Calculated properties

## H/O/TiN(111) with a full O layer on the next-layer N sites and an H:O ratio of 1:3, H sitting on O, WF6 adsorbed, supercell area 0.93 nm², p_gas = 10 Pa
transition-state theory on rev-vdW-DF2//r²SCAN+rVV10 results
remark: not checked against measurements; crowded by its periodic images; the adsorbed molecule is an ion
log10 of the equilibrium fractional coverage by the intact molecule at 250 °C, ignoring reactions: -4.7

## methylated amorphous SiO₂ as a model for SiOCH, with 2.8 Si–CH₃ nm⁻² and 1.4 OH nm⁻², bis(ethylbenzene)molybdenum adsorbed, supercell area 1.45 nm², p_gas = 10 Pa
transition-state theory on HSE06-D3(BJ)//r²SCAN+rVV10 results
remark: not checked against measurements; one patch of a glass that a learned potential made; the slab may have a lower form
log10 of the equilibrium fractional coverage by the intact molecule at 250 °C, ignoring reactions: -5.8

## amorphous Al2O3 with 7.2 OH per nm², MoCl5 adsorbed on a full inhibitor layer of (dimethylamino)trimethylsilane (bound by SiMe3(NMe2) + H* → SiC3H9* + C2H7N; 2.7 per nm²), less one molecule per cell,, 1.11 nm² cell, gas at 10 Pa
transition-state theory on HSE06-D3(BJ)//r²SCAN+rVV10 results
remark: not checked against measurements; one patch of a glass that a learned potential made; the slab has a lower form; with estimated vibrations
log10 of the equilibrium fractional coverage by the intact molecule at 400 °C, ignoring reactions: -1.3

## a-Si₃N₄ with 4.3 NH₂/nm² and 4.3 NH/nm², tetrakis(dimethylamido)hafnium adsorbed on a full inhibitor layer of acetic acid (bound by AcOH + NH2* → C2H3O2* + NH3; 4.3 per nm²), supercell area 1.16 nm², p_gas = 10 Pa
transition-state theory on rev-vdW-DF2//r²SCAN+rVV10 results
remark: not checked against measurements; one patch of a glass that a learned potential made; the slab has a lower form; with estimated vibrations
log10 of the equilibrium fractional coverage by the intact molecule at 250 °C, ignoring reactions: -9.4

## a-Ta₂O₅ (4.7 OH/nm²), tetrakis(dimethylamido)hafnium adsorbed on a full inhibitor layer of bis(dimethylamino)dimethylsilane (bound by SiMe2(NMe2)2 + H* → SiC4H12N* + C2H7N; 3.1 per nm²), less one molecule per cell,, supercell area 1.27 nm², p_gas = 10 Pa
transition-state theory on ωB97M-V//r²SCAN+rVV10 results
remark: not checked against measurements; one patch of a glass that a learned potential made; the slab has a lower form; with estimated vibrations
log10 of the equilibrium fractional coverage by the intact molecule at 250 °C, ignoring reactions: -6.1

## clean (110) surface of tungsten, H2 adsorbed on a full inhibitor layer of butylphosphonic acid (bound by BuPO3H2 → PC4H10O3* + ½ H2; 5.4 per nm²), supercell area 1.48 nm², p_gas = 10 Pa
transition-state theory on optB88-vdW//r²SCAN+rVV10 results
remark: r2SCAN+rVV10 missed its lab check on layers' densities and losses
log10 of the equilibrium fractional coverage by the intact molecule at 250 °C, ignoring reactions: -12.0

## bare Ru(0001), (cyclopentadienyl)tris(dimethylamido)hafnium adsorbed, 1.01 nm² cell, gas at 10 Pa
transition-state theory on r²SCAN+rVV10 results
remark: crowded by its periodic images
log10 of the equilibrium fractional coverage by the intact molecule at 250 °C, ignoring reactions: 0.0

## clean (110) surface of molybdenum, (cyclopentadienyl)trimethoxohafnium adsorbed, supercell area 1.12 nm², p_gas = 10 Pa
transition-state theory on r²SCAN+rVV10 results
log10 of the equilibrium fractional coverage by the intact molecule at 250 °C, ignoring reactions: 0.0